{"compound": "MgAl2O4", "space_group": "Fd-3m", "system": "spinel structure, in shear on (111) along [11-2], other stresses relaxed", "method": "r2SCAN", "remark": "past the first instability in r2SCAN; on a coarse k-mesh that may miss the band edges", "E_g at σ_max(r2SCAN) [eV]": 4.73}
{"compound": "Σ9 (771)/(-5-57)[1-10] asymmetric tilt grain boundary in rock-salt MgO", "method": "HSE06", "remark": "from thin grains and few k-points, so it can be tenths of an eV off; the two grains' band edges are offset, which narrows the gap", "calculated band gap [eV]": 4.38, "highest occupied state energy referenced to the bulk valence-band maximum [eV]": 0.97, "lowest unoccupied level relative to the bulk conduction band minimum [eV]": -1.15}
{"compound": "GaSb", "space_group": "F-43m, cubic", "system": "stretched along [111] with all other stress components relaxed to a constant 2 GPa hydrostatic tension, stress and strain in excess of their hydrostatic values", "method": "r2SCAN", "remark": "on a coarse k-mesh that may miss the band edges", "E_g at σ_max(r2SCAN) [eV]": 0.00}
{"compound": "HfO2", "space_group": "P2_1/c, monoclinic", "system": "(-111) cleavage through a layer of interstitial H, baddeleyite structure, axes a < b < c, β = 100°, 4.57 H per nm² or 2 per primitive cell of the plane, neutral cell, cut between atomic planes 0.67 Å apart, with O outermost on both sides, with H in the crystal before cleaving", "method": "r2SCAN", "remark": "on a k-mesh that may miss the band edges", "calculated band gap including any defect levels [eV]": 4.57}